{"compound": "hydroxyl-covered monoclinic HfO2(001) with a bridging OH density of 7.6 × 10¹⁴ cm⁻²", "system": "O atom (bonded to O and Hf of the surface; accepting an H bond from O) of adsorbed atomic O, coverage 0.95 per nm²", "method": "r2SCAN+rVV10", "d(O–O) to the surface [angstrom]": 1.49, "length of the O-Hf bond to the substrate [angstrom]": 2.07, "accepted H-bond length (H···acceptor, O donor) [angstrom]": 1.78, "perpendicular height above the outermost heavy atom of the adsorbate-free substrate [angstrom]": 0.6}